Computed values

At the r²SCAN level, the strontium palladium gold germanide Sr₂Pd₄AuGe₃ (P-4m2, no. 115) shows a ρλ along the worst axis of 30.5 ×10⁻¹⁶ Ω m².
At the r²SCAN level, the barium scandium americium oxide Ba₃Sc₂AmO₉ (P-3m1, no. 164) shows a zz component of the Sc electric-field-gradient tensor in its principal axis system of 0.66 ×10²¹ V/m², a Sc quadrupolar asymmetry parameter η_Q of 0.37, a Sc quadrupolar coupling magnitude of 3.51 MHz and a Sc NQR frequency ν_NQR (highest line) of 0.742 MHz.